Calculated properties

- trigonal SrMn₂F₆ (P3̄1m): r2SCAN+U max. phonon frequency 455 1/cm, frequency of the uppermost LO branch as q → 0 455 1/cm, arithmetic mean of the phonon frequencies 227 1/cm, Θ_D from the first moment of the phonon DOS 436 K, widest gap in the phonon density of states 0 1/cm, zero-point energy 42.3 meV/atom
- orthorhombic GaRhS₃ (Pnma): DFT (r2SCAN) max. phonon frequency 417 1/cm, frequency of the uppermost LO branch as q → 0 417 1/cm, arithmetic mean of the phonon frequencies 249 1/cm, Θ_D from the first moment of the phonon DOS 478 K, widest gap in the phonon density of states 16 1/cm, zero-point energy 46.3 meV/atom
- monoclinic ZnMo₂O₇ (P2₁): DFT (r2SCAN) max. phonon frequency 996 1/cm, frequency of the uppermost LO branch as q → 0 996 1/cm, arithmetic mean of the phonon frequencies 382 1/cm, Θ_D from the first moment of the phonon DOS 734 K, widest gap in the phonon density of states 327 1/cm, zero-point energy 71.1 meV/atom
- orthorhombic Li₂MnBr₄ (Cmmm): r2SCAN+U max. phonon frequency 314 1/cm, frequency of the uppermost LO branch as q → 0 314 1/cm, arithmetic mean of the phonon frequencies 133 1/cm, Θ_D from the first moment of the phonon DOS 254 K, widest gap in the phonon density of states 10 1/cm, zero-point energy 24.6 meV/atom